With LAK on r²SCAN geometries, we obtain for the metal with the most spin at an O vacancy (charge +1) in amorphous indium gallium zinc oxide with an atomic ratio of In:Ga:Zn = 5:1:3 (remark: not checked against measurements; a learned potential made the glass; the isotropic part lacks core polarization; such forms are almost never the stable ones; most sites may ionize in a larger cell) an isotropic ⁶⁷Zn hyperfine coupling (mean over 4 sites where that is Zn) of 324 MHz, an isotropic ⁶⁷Zn hyperfine coupling (lowest of 4 sites where that is Zn) of 258 MHz, an isotropic ⁶⁷Zn hyperfine coupling (highest of 4 sites where that is Zn) of 401 MHz and a scatter (1σ) of the isotropic ⁶⁷Zn hyperfine coupling (over 4 sites where that is Zn) of 75 MHz.